Computed values

* Pd3Au (Pmmn): DFT-r2SCAN volume magnetization μ_0M 0.15 T, degree of spin polarisation at the Fermi energy -72 %
* ZnCrP2O7 (P-1): r2SCAN+U volume magnetization μ_0M 0.38 T
* ZrNi4Sn (F-43m): DFT-r2SCAN volume magnetization μ_0M 0.092 T, degree of spin polarisation at the Fermi energy 24 %
* Ni2PuO6 (Pnnm): r2SCAN+U volume magnetization μ_0M 0.46 T, degree of spin polarisation at the Fermi energy 100 %
* CaY2Al2 (P4/mbm): DFT-r2SCAN volume magnetization μ_0M 0.098 T, degree of spin polarisation at the Fermi energy -14 %
* LiAgIrF6 (C2/c): DFT-r2SCAN volume magnetization μ_0M 0.095 T
* EuMg2Si2 (I4/mmm): DFT-r2SCAN volume magnetization μ_0M 0.78 T, degree of spin polarisation at the Fermi energy 57 %
* CsVP2O7 (P21/c): r2SCAN+U volume magnetization μ_0M 0.15 T